{"compound": "ScMg₂Ag", "space_group": "Cmcm", "method": "r²SCAN", "volume-normalised absorption cross-section of a small spherical particle in water over 400–700 nm [μm²/μm³]": 25, "volume-normalised absorption cross-section of a small spherical particle in water over 700–1350 nm [μm²/μm³]": 4.3}
{"compound": "LiAc₃Ti₂O₉", "space_group": "P-3m1", "method": "r²SCAN shifted to the HSE06 gap", "direct optical absorption onset E_onset at 1 μm⁻¹ [eV]": 4.64, "calculated absorption onset energy minus bandgap [eV]": 0.10, "direct optical absorption onset E_onset at 10 μm⁻¹ [eV]": 4.91, "direct-transition absorption coefficient α(589 nm) [per μm]": 0.00, "photovoltaic efficiency limit of a 0.5 μm film from direct optical transitions [%]": 0.0}
{"compound": "CaMnPH", "space_group": "P4/nmm", "method": "r²SCAN shifted to the HSE06 gap", "long-wavelength refractive index": 2.96, "ε_inf": 8.77, "refractive index at 589 nm": 3.50, "optical birefringence (λ → ∞)": 0.200, "Δn(589 nm)": 0.477, "direct optical absorption onset E_onset at 1 μm⁻¹ [eV]": 1.61}
{"compound": "TiCuAu₂", "space_group": "Pmmm", "method": "r²SCAN", "orbital-resolved DOS at E_F for Ti 3d (eV⁻¹ per Ti atom)": 0.88, "orbital-resolved DOS at E_F for Cu 3d (eV⁻¹ per Cu atom)": 0.072, "orbital-resolved DOS at E_F for Au 5d (eV⁻¹ per Au atom)": 0.078}
{"compound": "YCo", "space_group": "Pm-3m", "method": "r²SCAN", "Y–Co nearest-neighbor distance [Å]": 2.94}
{"compound": "Sc₅Ga₂Sb₂", "space_group": "Cmce", "method": "r²SCAN", "density of states at the Fermi level [per eV per atom]": 0.40}
{"compound": "MgHfNi2Bi2", "space_group": "I-42d", "method": "r²SCAN with spin–orbit coupling", "spin-splitting energy ΔE (VB) [meV]": 86, "α (VB spin splitting) [eV Å]": 0.93, "energy separation of the spin-split conduction bands [meV]": 15}
{"compound": "Rb₂IrCl₂F₄", "space_group": "C2/m", "method": "r²SCAN", "m*_h,a [m_0]": 3.4, "hole effective mass along the b axis [m_0]": 8.9}
{"compound": "Y₂CuAu₃Ge₄", "space_group": "P-4m2", "method": "r²SCAN", "zz component of the Y electric-field-gradient tensor in its principal axis system [×10²¹ V/m²]": 3.25, "EFG asymmetry (Y)": 0.24, "zz component of the Cu electric-field-gradient tensor in its principal axis system [×10²¹ V/m²]": -1.00, "EFG asymmetry (Cu)": 0.00, "magnitude of C_Q(Cu) [MHz]": 5.30, "Cu NQR frequency ν_NQR (highest line) [MHz]": 2.65}
{"compound": "Hf2ZrPd4Sb4", "space_group": "I-42m", "method": "r²SCAN", "C11 [GPa]": 162, "C12 [GPa]": 91.4, "C13 [GPa]": 88.9, "C33 [GPa]": 162, "C44 [GPa]": 53.1, "C66 [GPa]": 58.5}
{"compound": "YRu₂Sb₂", "space_group": "I4/mmm", "method": "r²SCAN", "interband imaginary permittivity ε″ at 0.5 eV": 29, "interband imaginary permittivity ε″ at 0.75 eV": 27, "interband imaginary permittivity ε″ at 1 eV": 20, "interband imaginary permittivity ε″ at 1.25 eV": 14, "interband imaginary permittivity ε″ at 1.5 eV": 16, "interband imaginary permittivity ε″ at 2 eV": 17}
{"compound": "C₁₆H₁₂ClFO₃S", "space_group": "P-1", "method": "r²SCAN+rVV10", "electron density-of-states effective mass [m_0]": 9.6, "effective density of states for electrons at room temperature [cm⁻³]": 7.5e+20, "spacing of the two lowest CBs [eV]": 0.00, "m_h [m_0]": 9.4, "density of states effective mass of holes [m_0]": 8.7, "valence-band effective DOS at room temperature [cm⁻³]": 6.4e+20}
{"compound": "K₃HgF₇", "space_group": "Cm", "method": "r²SCAN", "electron band mass [m_0]": 33.00}
{"compound": "SrPdSn₂", "space_group": "Cmcm", "method": "r²SCAN", "C11 [GPa]": 110, "C12 [GPa]": 38.1, "C13 [GPa]": 62.6, "C22 [GPa]": 64.0, "C23 [GPa]": 29.1, "C33 [GPa]": 91.8}
{"compound": "Hf₈Bi", "space_group": "I4/mmm", "method": "r²SCAN", "orbital-resolved DOS at E_F for Hf 5d (eV⁻¹ per Hf atom)": 0.75, "orbital-resolved DOS at E_F for Bi 6s (eV⁻¹ per Bi atom)": 0.038, "orbital-resolved DOS at E_F for Bi 6p (eV⁻¹ per Bi atom)": 0.26}
{"compound": "Mn₅Sn(PO₄)₆", "space_group": "P1", "method": "r²SCAN+U", "number of 3p electrons per phosphorus atom in filled states": 1.0, "centroid of the occupied P 3p PDOS (E_VBM = 0) [eV]": -6.22, "number of 2p electrons per oxygen atom in filled states": 5.1, "centroid of the occupied O 2p PDOS (E_VBM = 0) [eV]": -4.04}